Task: estimate the r²SCAN+rVV10 with HSE06 band edges result for the Bi(0001)/single-layer ZrS<sub>3</sub> junction (remark: this method failed a lab check: a barrier's change between two contacts, against spectra).
Answer: Schottky barrier Φ<sub>n</sub> 0.111 eV and Schottky barrier Φ<sub>p</sub> 1.913 eV

Task: estimate the r²SCAN with HSE06 band edges result for K/InGaP<sub>2</sub>(110) (remark: this method failed a lab check: a barrier's change between two contacts on one III–V crystal; this method failed a lab check: a barrier's change between two nitrides or other such compounds on Si or Ge).
Answer: Schottky barrier Φ<sub>n</sub> 0.85 eV and Schottky barrier Φ<sub>p</sub> 0.88 eV

Task: estimate the r²SCAN with HSE06 band edges result for RhSn<sub>2</sub>/GaN(000-1) (remark: this method failed its lab check).
Answer: Schottky barrier Φ<sub>n</sub> 1.97 eV and Schottky barrier Φ<sub>p</sub> 1.18 eV

Q: What does r²SCAN+rVV10 with HSE06 band edges give for Os(0001) in contact with tetragonal zirconia-structured ZrO<sub>2</sub>(001)?
A: The Schottky barrier Φ<sub>n</sub> is 1.94 eV.